formula  symmetry  system  method  remark  result
RhBO<sub>3</sub>  R-3c  -  HSE  -  theoretical widest gap near the Fermi level 3.150 eV; theoretical gap between filled and empty levels 3.150 eV
Na<sub>5</sub>HCl<sub>4</sub>  I4/mmm  -  HSE  -  theoretical band gap 4.69 eV
TiRhAs  F-43m  (110) face, 6.2 Å thick film  HSE  -  electron affinity 3.85 eV
In<sub>8</sub>Te<sub>2</sub>Se<sub>3</sub>S<sub>3</sub>  Cm  two-dimensional (2D) nanosheet, 1 layer thick  LDA  doubtful  electron affinity 4.35 eV
μ-Nb<sub>6</sub>Ni<sub>7</sub>  -  (10-11) face, 4.1 Å thick film  r²SCAN  -  work function 4.12 eV
GaAl<sub>5</sub>P<sub>2</sub>As<sub>4</sub>  P3m1  neutral v<sub>Al</sub> defect (site 4 of 5), 48-atom host supercell  r²SCAN  doubtful: the moment doesn't fit the electron count, so bands are partly filled on this k-mesh  net spin moment of the cell 1.222 μB; largest spin moment on one atom 0.308 μB
Cs<sub>4</sub>Au<sub>2</sub>AsBi  Amm2  neutral Li<sub>i</sub> defect, 32-atom cell, chemical potentials of the pure elements  r²SCAN  doubtful  defect formation energy 1.03 eV
YAuBi<sub>2</sub>  P4/mmm  neutral Au<sub>Bi</sub> defect, 32-atom cell, chemical potentials of the pure elements  r2SCAN+rVV10  -  defect formation energy -0.21 eV
RhCo  P-3m1  -  GGA-PBEsol  without LO-TO splitting  top optical phonon 278 cm-1
MgHgCdTe<sub>3</sub>  P3m1  -  r²SCAN  -  lattice constant a 4.625 Å; lattice constant c 22.59 Å
BaIn<sub>2</sub>P<sub>2</sub>  C2/m  -  PET-MAD-S 1.6 (machine-learned potential)  -  bulk modulus 52 GPa
BaLa<sub>2</sub>S<sub>4</sub>  Cmcm  neutral v<sub>S</sub> defect (next to 3 La), 28-atom cell, chemical potentials of the pure elements  WC  doubtful: it includes the strain energy of another functional's geometry  defect formation energy 4.57 eV
V<sub>13</sub>Cr<sub>3</sub>  Amm2  neutral Va<sub>V</sub> defect (site 5 of 7), Cr-rich environment, 32 atoms per supercell  r2SCAN+rVV10  -  defect formation energy 3.21 eV
ScMnSi  P4/nmm  -  MACE-MPA-0 (machine-learned potential)  -  bulk modulus 100 GPa
Y<sub>2</sub>Pd<sub>4</sub>Ga<sub>3</sub>Ge  P-4m2  neutral Pd<sub>Ga</sub> defect (4-fold site), 30-atom cell, chemical potentials of the pure elements  BEEF-vdW  doubtful: it includes the strain energy of another functional's geometry  defect formation energy 0.31 eV
ScPd<sub>6</sub>Sn<sub>2</sub>  P-62m  (10-10) face, 6.5 Å thick film  HSE  doubtful  density of states within about 0.2 eV of the Fermi level 0.286 states/eV per atom